## nickel(II) sulfide (Fm-3m, no. 225)
revTPSS results
density of states within about 0.4 eV of the Fermi level: 0.683 states/eV per atom

## Sn4As3 (R-3m, no. 166)
GGA-PBEsol results
lattice constant a: 4.085 Å
lattice constant c: 35.85 Å
density: 6.728 g/cm³
mean distance to the nearest neighbour: 2.802 Å
experimental value: a = 4.09, c = 36.06 Å (laitakarite type)

## Si2GeSn (P3m1, no. 156), (0001) in-plane biaxial strain of +1%
GGA-PBE results
remark: without LO-TO splitting
top optical phonon: 366 cm-1

## L12 MnNi3
DFT-LDA results
density of states within about 0.2 eV of the Fermi level: 1.240 states/eV per atom
mean Fermi velocity: 2.072 10⁵ m/s
spin polarisation near the Fermi level: 16.24 %
largest spin moment on one atom: 2.855 μB
experimental value: ordered moment = 3.18 μB (powder, for Mn, ordered, W = 0.905, neutron diffraction)